Hg₂Cd₂STe₃ (010) surface in Cm, monoclinic, film thickness 9.0 Å by HISS => ionization potential (IP) 6.00 eV
zirconium trisulfide (ZrS₃) in P2₁/m, monoclinic, gallium atom occupying a sulfur lattice site (Ga(S)) (site 2 of 3), 1/36 substitution by rVV10 => unit-cell parameter a 5.196 angstrom, b-axis length 3.656 angstrom, unit-cell parameter c 9.322 angstrom, mean distance between the dopant and the closest atom 2.566 angstrom, lattice volume change on a per-atom basis 1.588 %
KPbP in P63mc by PBEsol => C13 14.47 GPa, C33 32.06 GPa, C44 13.32 GPa, Hill-averaged Poisson ratio 0.248
hexagonal LiO in P63/mmc, Sc substituting for Li (site 1 of 2), 1 in 16 by r2SCAN => ΔE_sub -3.79 eV
rock salt indium arsenide in Fm3̄m, cubic by r2SCAN => unit-cell parameter a 5.685 angstrom
Sc₂GeTe (112̄0) surface in P6₃/mmc, hexagonal, film thickness 4.0 Å by PBEsol => ionization potential (IP) 4.60 eV
SnHf₂S₅Se in Cm, monoclinic by HSE06+D3(BJ) => calculated smallest valence-to-conduction band gap at the same k-point 1.861 eV
Zr2FeSi2 in C2/m, neutral Fe-on-Si antisite (9-fold site), 30-atom cell, from the pure elements by r2SCAN+rVV10 => formation energy E_f 2.46 eV
ZnHgSSe (110) surface in P222₁, orthorhombic, film thickness 4.1 Å by HLE17 => calculated smallest valence-to-conduction band gap at the same k-point 2.442 eV
lead zirconate (PbZrO₃) in Pbam, orthorhombic, antimony atom occupying a lead lattice site (Sb(Pb)) (8-fold site), 1/8 substitution by r2SCAN+rVV10 => calculated largest energy gap near the Fermi level 2.279 eV, calculated E_LUMO − E_HOMO 0.000 eV
Ag₂MgGeS₄ in Pmn2₁, orthorhombic, neutral missing magnesium atom (v(Mg)), cell size N_atoms = 32 by HSE06 => calculated largest energy gap near the Fermi level 2.150 eV, calculated E_LUMO − E_HOMO 0.000 eV
Ga₆P₅As in C2, monoclinic by HSE06 => heat of formation -0.51 eV per atom
CaBaAs₂ in P6̄m2, hexagonal, silicon atom occupying an arsenic lattice site (Si(As)), 1/16 substitution by HSE06 (remark: doubtful: it includes the strain energy of another functional's geometry) => ΔE_sub 2.29 eV
Zr3Ge2 in P4/mbm, Hf substituting for Zr (6-fold site), 8.33% Hf by optB88-vdW => N(E) within ~0.4 eV of EF 0.733 states/eV per atom
Al₂In₂N₃P in Pm, monoclinic by BEEF-vdW => N(E) within ~0.4 eV of EF 0.052 states/eV per atom
Pd5CuIn4 in P4/mmm, (110) surface, 6.8 Å film by SOGGA => WF 4.56 eV